First-principles data

Q: What does r²SCAN give for the copper aluminum phosphide CuAlP4 in P41, no. 76?
A: The net magnetic moment μ is 0.00 μB per atom.